Relaxed structures from a DFT study of these cases:
- an N vacancy with added H near the interface of Al2O3 on GaN(0001)
- an N vacancy near the interface of Al2O3 on GaN(0001)

They can include metastable forms and reference structures, such as a clean host or a free molecule. Learned potentials proposed many of the starting structures, and made any amorphous part.

A periodic cell (Al52Ga75H5N74O79, charge +4), relaxed in HSE06:
285
Lattice="11.4785 0 0 -0.4415 11.47 0 -0.3313 -0.3754 23.6772" pbc="T T T"
N 7.844 5.488 0.039
N 0.79 10.08 0.042
N 8.729 2.448 0.109
N 2.521 3.996 0.077
N 10.945 4.777 0.127
N 6.534 0.164 0.231
N 0.331 1.674 0.179
N 4.746 6.258 0.157
N 6.954 8.548 0.152
N 3.9 9.359 0.174
N 1.675 7.05 0.277
N 10.031 7.828 0.295
N 9.15 10.886 0.28
Ga 5.155 1.473 0.645
Ga 7.347 3.727 0.646
Ga 2.154 2.175 0.653
Ga 10.466 2.988 0.727
Ga 4.318 4.461 0.705
Ga 6.548 6.746 0.745
Ga 2.542 10.616 0.715
Ga 8.293 0.722 0.831
Ga 1.217 5.224 0.771
Ga 9.555 5.998 0.757
Ga 3.49 7.571 0.774
Ga 0.325 8.357 0.801
Ga 5.662 9.822 0.802
Ga 10.958 11.327 0.775
Ga 8.67 9.086 0.858
N 5.182 1.43 2.662
N 2.108 2.168 2.651
N 10.494 2.942 2.703
N 7.397 3.716 2.672
N 4.323 4.483 2.694
N 9.587 6.006 2.727
N 6.524 6.782 2.726
N 3.454 7.563 2.732
N 2.537 10.607 2.705
N 10.949 11.365 2.738
N 8.286 0.677 2.774
N 1.224 5.241 2.792
N 0.337 8.328 2.763
N 8.712 9.088 2.796
N 5.646 9.848 2.756
Ga 2.593 3.917 3.25
Ga 6.507 0.175 3.337
Ga 3.438 0.915 3.309
Ga 0.351 1.682 3.324
Ga 8.716 2.464 3.338
Ga 5.648 3.198 3.296
Ga 10.877 4.72 3.279
Ga 7.818 5.486 3.325
Ga 4.766 6.266 3.318
Ga 1.693 7.076 3.267
Ga 10.027 7.79 3.325
Ga 3.876 9.357 3.337
Ga 6.95 8.562 3.374
Ga 0.793 10.114 3.363
Ga 9.175 10.873 3.37
N 6.523 0.172 5.306
N 3.423 0.917 5.301
N 0.352 1.679 5.317
N 8.743 2.454 5.32
N 5.642 3.212 5.284
N 2.571 3.936 5.283
N 10.914 4.726 5.313
N 7.835 5.502 5.301
N 4.751 6.281 5.303
N 1.689 7.028 5.287
N 10.034 7.773 5.301
N 6.966 8.577 5.337
N 3.866 9.347 5.318
N 0.78 10.07 5.349
N 9.196 10.863 5.346
Ga 1.23 5.222 5.393
Ga 0.323 8.255 5.799
Ga 8.293 0.66 5.929
Ga 5.195 1.434 5.909
Ga 2.106 2.171 5.936
Ga 10.503 2.936 5.934
Ga 7.407 3.721 5.911
Ga 4.333 4.493 5.878
Ga 9.584 6.007 5.918
Ga 6.525 6.791 5.918
Ga 3.447 7.564 5.902
Ga 8.738 9.078 5.945
Ga 5.643 9.864 5.92
Ga 2.543 10.611 5.933
Ga 10.952 11.369 5.959
N 4.318 4.527 7.847
N 0.234 8.184 7.832
H -0.026 9.171 7.778
N 8.314 0.637 7.899
N 5.202 1.457 7.876
N 2.093 2.194 7.93
N 10.52 2.948 7.923
N 7.434 3.733 7.882
N 9.561 5.992 7.898
N 6.507 6.825 7.88
N 3.41 7.596 7.881
N 8.781 9.071 7.918
N 5.657 9.887 7.882
N 2.566 10.637 7.92
N -0.057 -0.081 7.961
Ga 6.535 0.194 8.549
Ga 8.699 2.393 8.536
Ga 5.693 3.222 8.491
Ga 4.755 6.314 8.508
Ga 6.98 8.621 8.514
Ga 3.941 9.409 8.548
Ga 3.503 0.927 8.587
Ga 7.747 5.529 8.56
Ga 9.953 7.719 8.641
Ga 9.197 10.856 8.602
Ga 0.331 1.715 8.67
Ga 2.864 3.719 8.677
Ga 10.468 4.619 8.75
Ga 1.774 7.564 8.751
Ga 0.924 10.499 8.83
N 5.626 3.266 10.405
N 4.778 6.329 10.417
N 6.989 8.675 10.441
N 6.492 0.252 10.488
N 3.396 0.928 10.531
N 8.749 2.46 10.462
N 2.6 3.99 10.51
N 7.809 5.537 10.516
N 3.854 9.378 10.475
N 9.228 10.883 10.538
N 0.348 1.635 10.646
N 10.852 4.738 10.578
N 1.682 7.065 10.553
N 10.061 7.746 10.559
N 0.822 10.032 10.64
Ga 1.208 5.228 11.007
Ga 7.392 3.718 11.064
Ga 4.418 4.574 11.121
Ga 6.518 6.888 11.1
Ga 3.533 7.603 11.139
Ga 8.754 9.12 11.136
Ga 5.648 9.934 11.093
Ga 8.277 0.674 11.185
Ga 5.168 1.526 11.173
Ga 10.461 2.891 11.228
Ga 2.123 2.193 11.267
Ga 0.291 8.251 11.34
Ga 2.586 10.617 11.288
Ga 9.496 6.044 11.358
Ga -0.542 11.281 11.387
H 8.331 0.63 12.719
O 1.074 5.069 12.813
O 6.604 7.422 12.842
O 4.79 1.956 12.908
O 7.311 3.358 12.859
O 4.791 4.787 12.93
O 3.896 7.519 12.908
O 9.094 8.959 12.936
O 5.308 10.018 12.883
O 1.839 2.499 13.056
O 10.381 3.02 13.103
O -0.238 10.706 13.126
O 2.556 10.827 13.119
O 9.03 6.137 13.163
O 0.238 7.848 13.175
Al 8.152 7.689 13.723
Al 5.599 3.288 13.773
Al 0.493 3.634 13.835
Al 8.679 2.915 13.943
Al 4.066 6.08 13.941
Al 5.317 8.415 13.853
Al 0.858 6.389 13.988
Al 4.155 10.921 13.992
Al 10.561 9.208 14.153
Al 1.133 11.123 14.385
Al 2.827 2.396 14.565
O 8.661 1.321 14.746
O 2.465 6.173 14.747
O -0.262 5.216 14.832
O 6.975 8.648 14.867
O 5.54 0.517 15.01
O 4.138 3.57 14.999
Al 9.348 5.751 14.971
O 4.277 9.448 15
O 5.107 6.889 15.066
O 9.637 7.645 15.107
O 3.061 0.719 15.199
O 0.432 0.774 15.232
O 6.704 2.984 15.203
O 8.977 4.043 15.2
O 0.687 9.581 15.243
O 9.439 10.271 15.241
Al 10.153 0.528 15.411
O 1.362 3.141 15.358
Al 7.041 1.174 15.61
O 7.539 5.971 15.671
Al 7.963 9.663 15.971
Al 6.512 7.345 16.161
Al 7.456 4.245 16.303
Al 4.521 0.856 16.522
Al 2.467 6.52 16.494
O 7.253 11.115 16.573
Al 0.628 2.023 16.678
Al 4.328 3.96 16.74
Al -0.11 5.136 16.654
O 0.751 6.648 16.749
Al 4.092 9.186 16.695
O 10.322 1.549 16.829
O 2.632 8.228 16.839
O 9.761 5.84 16.95
Al 0.956 8.977 16.892
Al 9.592 7.615 17.076
O 7.955 8.289 17.096
O 6.158 1.467 17.209
O 3.795 2.364 17.274
O 5.907 4.527 17.359
O 3.195 5.209 17.406
O 5.333 8.064 17.37
O 10.734 8.907 17.448
O 0.103 3.644 17.525
O 3.993 10.778 17.48
O 8.498 3.852 17.778
Al 7.125 0.376 18.097
Al 9.5 2.466 18.055
O 1.516 1.423 18.15
O 1.527 9.822 18.459
Al 9.053 5.363 18.724
O 8.482 1.182 18.771
Al 3.264 2.311 18.965
O 9.672 7.188 19.002
Al 5.062 7.683 19.084
Al 10.289 9.36 19.118
Al 1.541 -0.034 19.194
Al 5.873 4.636 19.196
O 5.907 10.795 19.265
O -0.629 11.06 19.297
Al 0.309 3.481 19.391
O 2.138 3.681 19.402
Al 2.908 5.33 19.383
O 4.628 6.013 19.42
O 1.634 6.645 19.417
O 3.734 8.819 19.441
O 8.693 10.133 19.394
Al 4.095 10.656 19.382
O 10.543 2.226 19.486
O 10.688 4.958 19.487
O 3.382 0.595 19.607
Al 1.925 8.447 19.65
Al 9.863 0.522 19.694
O 4.793 3.266 19.658
O 7.514 5.2 19.711
Al -0.224 6.673 19.839
O 6.493 8.101 19.948
Al 7.116 9.69 19.876
O 0.086 8.507 20.088
O 1.576 -0.3 21.135
O 6.721 2.084 21.346
O 0.52 3.612 21.324
O 3.018 5.16 21.31
O 3.973 10.621 21.331
O 9.325 0.641 21.423
Al 5.227 2.932 21.523
O 5.787 4.76 21.53
O 2.022 8.629 21.472
O 3.402 2.281 21.56
O 8.946 3.856 21.594
Al 7.583 5.123 21.633
O 10.776 6.324 21.579
O 7.237 9.755 21.648
Al 3.156 0.45 21.656
O 8.008 6.911 21.736
O 4.824 7.638 21.744
Al 2.228 3.642 21.829
O 10.026 9.263 21.765
Al 0.468 9.583 21.758
Al 8.332 2.132 21.891
Al 10.593 4.519 21.893
Al 6.624 8.066 21.879
Al 4.471 5.894 21.961
Al 3.653 8.997 21.983
Al 9.611 7.53 22.138
Al 8.761 10.479 22.128
H -0.029 1.272 22.837
H 6.241 -0.244 22.888
H 1.333 6.691 22.933
N 3.089 0.499 23.647
N 5.258 2.851 23.654

A periodic cell (Al52Ga75H5N74O79, charge +4), relaxed in HSE06:
285
Lattice="11.4785 0 0 -0.4415 11.47 0 -0.3313 -0.3754 23.6772" pbc="T T T"
N 7.849 5.497 0.046
N 0.792 10.091 0.046
N 8.732 2.458 0.117
N 2.522 4.007 0.086
N 10.95 4.787 0.148
N 6.534 0.173 0.235
N 0.332 1.686 0.188
N 4.746 6.266 0.169
N 6.957 8.556 0.157
N 3.899 9.366 0.181
N 1.676 7.059 0.282
N 10.035 7.836 0.293
N 9.152 10.895 0.285
Ga 5.155 1.482 0.655
Ga 2.155 2.185 0.667
Ga 10.467 2.997 0.744
Ga 7.349 3.737 0.657
Ga 4.318 4.468 0.719
Ga 2.543 10.626 0.725
Ga 8.293 0.73 0.838
Ga 1.222 5.237 0.795
Ga 9.559 6.012 0.776
Ga 6.551 6.754 0.755
Ga 3.487 7.579 0.79
Ga 0.327 8.366 0.809
Ga 5.663 9.83 0.807
Ga 10.96 11.338 0.784
Ga 8.676 9.092 0.867
N 5.18 1.441 2.669
N 2.108 2.183 2.663
N 10.494 2.955 2.715
N 7.398 3.727 2.682
N 4.322 4.489 2.706
N 9.594 6.024 2.745
N 6.525 6.788 2.733
N 3.449 7.569 2.746
N 2.538 10.618 2.711
N 10.948 11.378 2.742
N 8.283 0.689 2.778
N 1.226 5.259 2.812
N 0.339 8.344 2.761
N 8.719 9.093 2.804
N 5.647 9.857 2.759
Ga 6.505 0.184 3.342
Ga 3.435 0.925 3.32
Ga 0.35 1.692 3.336
Ga 8.717 2.474 3.349
Ga 5.649 3.206 3.31
Ga 2.589 3.931 3.272
Ga 10.881 4.733 3.299
Ga 7.825 5.498 3.336
Ga 4.766 6.273 3.328
Ga 1.683 7.102 3.304
Ga 3.876 9.366 3.343
Ga 10.046 7.808 3.36
Ga 6.954 8.571 3.377
Ga 0.79 10.124 3.378
Ga 9.173 10.883 3.374
N 6.514 0.182 5.31
N 3.418 0.931 5.312
N 0.35 1.693 5.326
N 8.746 2.464 5.331
N 5.645 3.219 5.302
N 2.564 3.953 5.31
N 10.917 4.735 5.33
N 7.848 5.512 5.312
N 4.755 6.281 5.311
N 1.668 7.064 5.322
N 10.059 7.797 5.335
N 6.966 8.583 5.336
N 3.866 9.351 5.318
N 0.777 10.102 5.344
N 9.183 10.874 5.341
Ga 1.228 5.253 5.423
Ga 8.284 0.67 5.929
Ga 5.187 1.438 5.924
Ga 2.099 2.181 5.948
Ga 7.413 3.732 5.922
Ga 4.332 4.497 5.893
Ga 9.598 6.028 5.932
Ga 6.532 6.798 5.916
Ga 3.445 7.565 5.903
Ga 0.325 8.325 5.943
Ga 8.739 9.087 5.947
Ga 5.642 9.868 5.919
Ga 2.54 10.615 5.938
Ga 11.379 -0.09 5.965
Ga 10.507 2.944 5.952
N -0.093 -0.083 7.944
N 8.288 0.648 7.899
N 5.163 1.446 7.898
N 10.537 2.938 7.95
N 7.443 3.739 7.897
N 4.322 4.513 7.872
N 9.6 6.023 7.912
N 6.527 6.822 7.876
N 3.432 7.56 7.878
N 0.321 8.309 7.922
N 8.769 9.072 7.912
N 5.647 9.883 7.88
N 2.519 10.59 7.912
N 2.083 2.181 7.967
Ga 6.514 0.191 8.547
Ga 8.709 2.392 8.538
Ga 5.702 3.204 8.494
Ga 4.782 6.311 8.493
Ga 6.982 8.622 8.505
Ga 3.916 9.386 8.51
Ga 3.442 0.851 8.571
Ga 7.781 5.546 8.559
Ga 10.044 7.79 8.609
Ga 0.754 10.13 8.605
Ga 9.176 10.855 8.566
Ga 0.335 1.643 8.673
Ga 2.897 3.667 8.701
Ga 10.489 4.626 8.743
Ga 1.769 7.466 8.709
N 5.633 3.254 10.419
N 4.83 6.363 10.403
N 6.982 8.686 10.434
N 3.877 9.338 10.443
N 6.482 0.257 10.49
N 3.418 0.855 10.529
N 8.764 2.449 10.47
N 2.682 4.219 10.505
N 7.814 5.533 10.521
N 9.179 10.855 10.509
N 10.862 4.724 10.585
N 1.699 7.088 10.556
N 10.062 7.739 10.551
N 0.787 10.002 10.568
N 0.301 1.557 10.671
Ga 1.16 5.325 11.024
Ga 7.415 3.707 11.06
Ga 4.543 4.646 11.125
Ga 6.547 6.915 11.095
Ga 3.545 7.583 11.121
Ga 8.741 9.094 11.117
Ga 5.639 9.938 11.089
Ga 8.27 0.661 11.182
Ga 5.162 1.516 11.184
Ga 10.469 2.88 11.24
H 2.494 3.507 11.202
Ga 2.563 10.485 11.202
Ga 0.289 8.259 11.32
Ga 10.876 11.162 11.332
Ga 9.494 6.051 11.351
Ga 1.998 1.587 11.481
H 8.336 0.619 12.716
O 1.096 5.061 12.821
O 6.583 7.443 12.843
O 4.773 1.938 12.928
O 7.311 3.342 12.856
O 4.816 4.794 12.948
O 3.886 7.527 12.898
O 9.077 8.954 12.925
O 5.252 10.055 12.871
O 1.885 2.509 13.014
O 2.493 10.889 13.031
O 10.396 3.021 13.115
O -0.262 10.679 13.105
O 9.02 6.142 13.162
O 0.233 7.829 13.163
Al 8.13 7.695 13.72
Al 5.613 3.278 13.78
Al 5.287 8.463 13.848
Al 8.679 2.918 13.949
Al 0.483 3.658 13.85
Al 4.079 6.101 13.939
Al 0.873 6.396 13.993
Al 4.097 10.998 13.988
Al 10.541 9.183 14.142
Al 1.108 11.079 14.366
Al 2.869 2.376 14.55
O 8.676 1.325 14.746
O 2.478 6.17 14.748
O -0.245 5.218 14.839
O 6.958 8.676 14.863
O 5.566 0.524 15.019
O 4.158 3.558 14.999
Al 9.346 5.767 14.968
O 4.224 9.492 14.98
O 3.107 0.677 15.136
O 5.092 6.929 15.07
O 9.627 7.655 15.101
O 0.45 0.757 15.219
O 6.723 2.986 15.204
O 8.98 4.06 15.192
O 0.682 9.548 15.23
O 9.441 10.273 15.232
O 1.392 3.11 15.319
Al 10.166 0.527 15.403
Al 7.063 1.177 15.619
O 7.528 5.986 15.665
Al 7.964 9.675 15.965
Al 6.505 7.367 16.156
Al 7.46 4.259 16.303
Al 4.56 0.855 16.536
Al 2.484 6.527 16.491
O 7.272 11.128 16.582
Al 0.646 2.029 16.669
Al 4.334 3.958 16.741
Al -0.108 5.169 16.669
O 0.758 6.688 16.73
Al 4.088 9.205 16.68
O 10.341 1.567 16.81
O 2.646 8.23 16.837
O 9.758 5.857 16.935
Al 0.949 8.936 16.885
Al 9.577 7.627 17.086
O 7.945 8.301 17.089
O 6.18 1.478 17.22
O 3.802 2.354 17.262
O 5.913 4.528 17.357
O 3.196 5.205 17.396
O 5.332 8.09 17.366
O 10.724 8.915 17.445
O 0.143 3.659 17.499
O 4.006 10.787 17.486
O 8.513 3.861 17.769
Al 9.513 2.472 18.044
Al 7.143 0.383 18.109
O 1.533 1.416 18.13
O 1.522 9.813 18.448
Al 9.054 5.37 18.724
O 8.502 1.195 18.769
Al 3.271 2.313 18.961
O 9.662 7.19 18.996
Al 5.062 7.697 19.08
Al 10.298 9.379 19.117
Al 1.554 -0.036 19.183
Al 5.875 4.644 19.199
O 5.918 10.805 19.274
O -0.62 11.075 19.293
Al 0.32 3.503 19.382
O 2.146 3.684 19.393
O 10.708 4.977 19.44
Al 2.915 5.334 19.388
O 4.631 6.022 19.404
O 1.638 6.65 19.409
O 3.736 8.829 19.447
O 8.699 10.144 19.391
Al 4.106 10.661 19.394
O 10.564 2.241 19.47
O 3.388 0.598 19.605
Al 9.877 0.54 19.7
O 4.795 3.272 19.653
O 7.519 5.199 19.711
Al 1.926 8.452 19.651
Al -0.226 6.681 19.835
O 6.493 8.109 19.948
Al 7.126 9.694 19.88
O 0.084 8.508 20.083
O 1.582 -0.297 21.131
O 6.727 2.1 21.346
O 0.524 3.638 21.319
O 3.027 5.165 21.309
O 3.975 10.628 21.337
O 9.334 0.653 21.425
Al 5.229 2.942 21.531
O 5.788 4.771 21.529
O 2.021 8.633 21.473
O 3.403 2.289 21.561
O 8.957 3.866 21.598
Al 7.587 5.13 21.64
O 10.766 6.321 21.569
O 7.246 9.76 21.65
Al 3.155 0.457 21.666
O 8.008 6.918 21.736
O 4.825 7.644 21.747
Al 2.23 3.652 21.842
O 10.031 9.271 21.765
Al 0.471 9.592 21.767
Al 8.337 2.143 21.901
Al 10.599 4.525 21.926
Al 6.625 8.073 21.885
Al 4.473 5.902 21.977
Al 3.652 9.002 21.991
Al 9.612 7.536 22.139
Al 8.767 10.488 22.135
H -0.028 1.285 22.846
H 6.239 -0.233 22.893
H 1.338 6.695 22.939
N 3.089 0.51 23.653
N 5.259 2.861 23.658

A periodic cell (Al52Ga75H5N74O79, charge +4), relaxed in HSE06:
285
Lattice="11.4785 0 0 -0.4415 11.47 0 -0.3313 -0.3754 23.6772" pbc="T T T"
N 7.844 5.497 0.048
N 0.789 10.091 0.037
N 8.727 2.455 0.107
N 2.52 4.006 0.082
N 10.945 4.788 0.138
N 6.531 0.171 0.23
N 0.33 1.683 0.173
N 4.743 6.267 0.162
N 6.953 8.556 0.153
N 3.898 9.365 0.176
N 1.674 7.06 0.274
N 10.031 7.837 0.294
N 9.148 10.893 0.279
Ga 5.153 1.48 0.645
Ga 7.346 3.734 0.644
Ga 2.152 2.183 0.653
Ga 10.464 2.994 0.721
Ga 4.317 4.469 0.709
Ga 6.545 6.755 0.747
Ga 2.541 10.625 0.715
Ga 8.29 0.729 0.828
Ga 1.22 5.238 0.777
Ga 9.556 6.013 0.765
Ga 3.485 7.58 0.781
Ga 0.327 8.368 0.797
Ga 5.66 9.83 0.801
Ga 10.957 11.337 0.772
Ga 8.67 9.094 0.859
N 2.105 2.18 2.65
N 5.18 1.44 2.661
N 10.491 2.949 2.694
N 7.396 3.725 2.676
N 4.324 4.492 2.698
N 9.59 6.027 2.745
N 6.518 6.792 2.73
N 3.446 7.571 2.74
N 2.537 10.618 2.702
N 10.945 11.377 2.732
N 8.281 0.688 2.772
N 1.228 5.262 2.804
N 0.339 8.35 2.752
N 8.713 9.097 2.798
N 5.644 9.856 2.755
Ga 6.503 0.183 3.336
Ga 3.434 0.924 3.308
Ga 0.348 1.69 3.323
Ga 8.716 2.471 3.335
Ga 5.645 3.204 3.298
Ga 2.592 3.926 3.252
Ga 10.883 4.724 3.262
Ga 7.814 5.497 3.309
Ga 4.758 6.275 3.322
Ga 1.681 7.108 3.293
Ga 10.047 7.822 3.337
Ga 3.873 9.367 3.34
Ga 6.95 8.573 3.374
Ga 0.791 10.13 3.37
Ga 9.173 10.885 3.368
N 6.514 0.177 5.305
N 3.419 0.933 5.295
N 0.344 1.695 5.311
N 8.741 2.463 5.322
N 5.643 3.219 5.292
N 2.566 3.951 5.287
N 10.916 4.728 5.29
N 7.829 5.512 5.307
N 4.747 6.286 5.309
N 1.66 7.067 5.319
N 10.062 7.811 5.32
N 6.966 8.583 5.34
N 3.863 9.352 5.315
N 0.78 10.112 5.337
N 9.184 10.875 5.338
Ga 1.232 5.249 5.376
Ga 9.585 6.026 5.801
Ga 8.282 0.666 5.924
Ga 5.185 1.435 5.913
Ga 2.098 2.18 5.936
Ga 10.503 2.944 5.939
Ga 7.408 3.724 5.9
Ga 4.327 4.497 5.883
Ga 6.518 6.803 5.908
Ga 3.436 7.572 5.908
Ga 0.332 8.344 5.94
Ga 8.738 9.093 5.947
Ga 5.636 9.868 5.923
Ga 2.544 10.626 5.939
Ga 11.38 -0.083 5.966
H 10.94 6.245 7.507
N 9.975 6.073 7.819
N -0.088 -0.078 7.942
N 8.283 0.639 7.894
N 5.173 1.441 7.88
N 2.08 2.191 7.925
N 10.515 2.923 7.932
N 7.453 3.74 7.885
N 4.326 4.514 7.855
N 6.524 6.824 7.879
N 3.425 7.575 7.884
N 0.34 8.336 7.931
N 8.764 9.08 7.919
N 5.645 9.874 7.884
N 2.531 10.614 7.908
Ga 6.511 0.183 8.549
Ga 8.707 2.368 8.546
Ga 5.675 3.187 8.492
Ga 4.737 6.311 8.511
Ga 6.981 8.632 8.53
Ga 3.909 9.407 8.537
Ga 3.442 0.877 8.584
Ga 7.558 5.471 8.646
Ga 0.779 10.159 8.621
Ga 9.188 10.873 8.585
Ga 0.344 1.652 8.675
Ga 2.864 3.697 8.682
Ga 1.775 7.475 8.748
Ga 10.064 7.89 8.668
Ga 10.467 4.54 8.826
N 5.641 3.263 10.406
N 4.794 6.319 10.419
N 6.488 0.247 10.488
N 3.398 0.927 10.526
N 8.757 2.451 10.469
N 2.607 3.976 10.516
N 7.83 5.534 10.518
N 6.984 8.675 10.453
N 3.849 9.37 10.467
N 9.219 10.88 10.526
N 0.349 1.625 10.649
N 10.847 4.72 10.628
N 1.699 7.036 10.576
N 10.066 7.756 10.575
N 0.804 10.007 10.573
Ga 1.222 5.215 11.03
Ga 7.403 3.69 11.081
Ga 4.421 4.564 11.127
Ga 6.513 6.903 11.12
Ga 3.533 7.6 11.139
Ga 8.751 9.125 11.149
Ga 5.627 9.933 11.096
Ga 8.274 0.654 11.187
Ga 5.158 1.514 11.169
Ga 2.54 10.607 11.231
Ga 2.123 2.174 11.27
Ga 10.468 2.856 11.261
Ga 0.317 8.263 11.342
Ga -0.516 11.247 11.336
Ga 9.523 6.059 11.373
H 8.32 0.628 12.721
O 1.08 5.051 12.831
O 4.791 1.961 12.903
O 7.318 3.364 12.87
O 4.798 4.787 12.933
O 6.604 7.411 12.858
O 3.906 7.516 12.906
O 9.083 8.954 12.945
O 5.302 10.019 12.887
O 1.839 2.489 13.059
O 10.382 3.001 13.128
O -0.243 10.687 13.102
O 2.54 10.822 13.082
O 9.025 6.13 13.163
O 0.233 7.831 13.178
Al 8.15 7.684 13.738
Al 5.6 3.285 13.779
Al 0.497 3.62 13.848
Al 4.069 6.081 13.944
Al 5.309 8.423 13.86
Al 8.678 2.908 13.96
Al 0.858 6.38 13.996
Al 4.127 10.928 13.985
Al 10.562 9.202 14.143
Al 1.127 11.11 14.35
Al 2.834 2.384 14.561
O 8.663 1.311 14.749
O -0.265 5.206 14.838
O 2.468 6.172 14.751
O 6.969 8.649 14.873
O 5.544 0.51 15.004
O 4.142 3.562 14.999
Al 9.348 5.746 14.976
O 4.258 9.451 14.997
O 5.103 6.892 15.074
O 9.633 7.637 15.108
O 3.077 0.699 15.174
O 0.438 0.766 15.216
O 6.711 2.977 15.202
O 8.979 4.039 15.212
O 0.687 9.579 15.234
O 9.442 10.263 15.24
Al 10.16 0.518 15.403
O 1.374 3.13 15.367
Al 7.043 1.162 15.609
O 7.535 5.968 15.669
Al 7.964 9.661 15.973
Al 6.51 7.344 16.164
Al 7.456 4.241 16.309
Al 4.528 0.849 16.518
Al 2.465 6.517 16.498
O 7.253 11.11 16.577
Al 0.631 2.012 16.674
Al 4.327 3.955 16.74
Al -0.117 5.127 16.659
Al 4.086 9.185 16.693
O 10.33 1.532 16.827
O 0.75 6.631 16.754
O 2.626 8.226 16.843
Al 0.957 8.993 16.888
O 9.757 5.838 16.953
Al 9.594 7.614 17.077
O 7.956 8.285 17.098
O 6.159 1.464 17.206
O 3.795 2.356 17.268
O 5.907 4.523 17.357
O 3.198 5.205 17.407
O 5.331 8.068 17.371
O 10.737 8.907 17.446
O 0.085 3.629 17.525
O 3.993 10.777 17.48
O 8.5 3.848 17.783
Al 9.517 2.468 18.047
Al 7.13 0.38 18.098
O 1.522 1.418 18.145
O 1.528 9.828 18.459
Al 9.053 5.363 18.725
O 8.489 1.188 18.765
Al 3.259 2.311 18.958
O 9.673 7.191 19.003
Al 5.061 7.687 19.085
Al 10.288 9.36 19.117
Al 1.541 -0.033 19.197
Al 5.871 4.639 19.194
O 5.908 10.801 19.267
O -0.629 11.06 19.297
Al 0.306 3.484 19.395
O 2.133 3.681 19.398
Al 2.909 5.329 19.383
O 4.629 6.016 19.419
O 1.636 6.647 19.419
O 3.734 8.823 19.443
O 8.691 10.135 19.391
Al 4.096 10.659 19.382
O 10.549 2.224 19.49
O 10.691 4.963 19.483
O 3.384 0.599 19.61
Al 1.925 8.449 19.648
Al 9.862 0.524 19.692
O 4.787 3.273 19.655
O 7.513 5.203 19.711
Al -0.222 6.676 19.838
O 6.491 8.104 19.949
Al 7.115 9.694 19.876
O 0.087 8.509 20.086
O 1.576 -0.294 21.134
O 6.719 2.094 21.343
O 0.519 3.621 21.329
O 3.02 5.161 21.31
O 3.973 10.626 21.332
O 9.321 0.645 21.421
Al 5.223 2.94 21.522
O 5.786 4.766 21.534
O 2.021 8.634 21.471
O 3.401 2.288 21.564
O 8.947 3.864 21.598
Al 7.582 5.129 21.632
O 10.774 6.329 21.578
O 7.237 9.759 21.648
Al 3.156 0.456 21.656
O 8.007 6.915 21.738
O 4.823 7.643 21.746
Al 2.227 3.647 21.835
O 10.025 9.268 21.762
Al 0.467 9.589 21.756
Al 8.331 2.138 21.888
Al 10.593 4.527 21.902
Al 6.622 8.071 21.879
Al 4.469 5.9 21.965
Al 3.651 9.002 21.984
Al 9.61 7.536 22.136
Al 8.76 10.484 22.128
H -0.026 1.28 22.831
H 6.236 -0.237 22.887
H 1.336 6.698 22.931
N 3.088 0.508 23.646
N 5.257 2.859 23.656
